When the reaction Al(CH3CH(CH2)CH3)2* + RuCl4* → Al(CH3CH(CH2)CH3)2Cl* + RuCl3* on Al-terminated RuAl(100) is calculated with rev-vdW-DF2 (remark: the barrier may be too low, as DFT didn't follow the whole path), the breaking Ru-Cl bond distance at the TS is 2.79 angstrom, the length of the forming Al-Cl bond in the transition state is 2.72 angstrom, the absolute value of the transition-state imaginary frequency, frozen slab is 109 cm⁻¹, the net Bader charge of the adsorbate at the transition state is -2.72 e and the ZPE correction to the forward barrier is 0.01 eV.
We ran transition-state theory on r2SCAN+rVV10 on the reaction Mo(NtBu)2(NMe2)2 → Mo(NtBu)2(NMe2)* + NMe2* (Mo(NtBu)2(NMe2)2 = bis(tert-butylimido)bis(dimethylamido)molybdenum) at a full inhibitor layer of 3-hexyne (bound by hexyne → C6H9* + ½ H2; 3.4 per nm²), less one molecule per cell, on bare W(110) (1.48 nm² cell, gas at 10 Pa) (remark: not checked against measurements; a higher saddle may lie on the way; a product has no bond to the surface, and might desorb; other bonds change too; the inhibitors move aside, over an unknown barrier; with estimated vibrations) and found that its log10 of the net turnover frequency in s⁻¹ at 150 °C, neglecting competing reactions is -43.2, its log10 of the net turnover frequency in s⁻¹ at 250 °C, neglecting competing reactions is -36.2 and its log10 of the net turnover frequency in s⁻¹ at 350 °C, neglecting competing reactions is -31.5.
We ran B3LYP-D4/C-PCM on the second transition state in the aqueous cleavage of the Al-O bond of Al(OH)F(H2O)-OAl(OH)2(H2O) (a cluster model of Al2O3) by H2O2 (keeping its O-O bond) (3 further explicit waters, etchant at 1 mol/L, a path on which the metal first binds the new group; at this point: 3 H transfers) and found that its Al-O bond distance (bond to the leaving group) is 1.925 angstrom and its unsigned wavenumber of the imaginary mode is 783 cm⁻¹.
When HfCl4 adsorbed on a full inhibitor layer of butanoic acid (bound by nPrCOOH + OH* → C4H7O2* + H2O; 3.4 per nm²), less one molecule per cell, on amorphous SiO$_2$ surface with an OH density of 4.1 nm⁻² (cell footprint 1.45 nm²) is calculated with HSE06-D3(BJ)//r2SCAN+rVV10 (remark: not checked against measurements; one patch of a glass that a learned potential made; the slab has a lower form), the non-dissociative adsorption energy (negative if bound) is -1.74 eV.